When the reaction O-Mg(C5H5)* + N2H4 → O-Mg(NHNH2)* + CpH (co-reactant's ligand exchange; following O-H* + MgCp2 → O-Mg(C5H5)* + CpH; the grafted Mg is bonded to one O and one OH of the surface) on α-cristobalite SiO2(101) with a single-silanol surface concentration of 4.9 × 10¹⁴ cm⁻² (1.63 nm² cell) is calculated with r2SCAN+rVV10, the TS bond length of the new H-C bond is 1.27 Å, the TS bond length of the new Mg-N bond is 2.06 Å, the saddle-point distance R(N···H) of the bond broken in the reaction is 1.56 Å, the Mg-C distance at the transition state (a bond that the reaction breaks, shortest of 5) is 2.36 Å, the Mg-C distance at the transition state (a bond that the reaction breaks, longest of 5) is 3.03 Å and the lower bound on the magnitude of the unstable-mode frequency at the transition state is 545 1/cm.
When the reaction O-H* + TiCp(NMe2)3 → O-Ti(NMe2)3* + CpH (first ligand exchange) on hydroxylated anatase TiO2(001), with 4.7 terminal OH per nm² (1.28 nm² cell) is calculated with r2SCAN+rVV10, the d(H–C) at the TS (bond formed) is 1.32 Å, the d(Ti–O) at the TS (bond formed) is 2.40 Å, the R(O-H) in the transition-state geometry, bond broken is 1.29 Å, the TS bond length r(Ti–C), shortest of 5 bonds broken in the reaction is 2.41 Å, the length of the longest of 5 scissile Ti–C bonds in the TS geometry is 3.79 Å and the ν_i(TS), lower bound is 789 1/cm.
We ran r2SCAN+rVV10 on the reaction O-H* + SnEt4 → O-SnEt3* + C2H6 (first ligand exchange) on hydroxylated rutile SnO2(110), with 4.7 terminal OH and 4.7 bridging OH per nm² (1.29 nm² cell) (remark: other bonds change too; sensitive to the slab's thickness) and found that its d(H–C) at the TS (bond formed) is 1.33 Å, its d(Sn–O) at the TS (bond formed) is 3.07 Å, its R(O-H) in the transition-state geometry, bond broken is 1.35 Å, its R(Sn-C) in the transition-state geometry, bond broken is 2.35 Å and its ν_i(TS), lower bound is 1010 1/cm.